aqueous-phase Si–O bond scission by H3PO4 + H3O⁺ in the SiO2 model cluster Si(OSiH3)(OH)F-OSiH3, associative mechanism, 3 additional explicit waters, preformed etchant complex at 1 mol/L
functional: LC-ωPBE-D3(BJ)/SMD//B3LYP-D4
remark: this method missed its lab check; in ωB97M-V/SMD it lies below a neighboring minimum, so is no barrier from that side
Gibbs free energy change from the isolated reactants to transition state 3 (silicon–oxygen bond scission) at 25 °C: 65.3 kJ mol⁻¹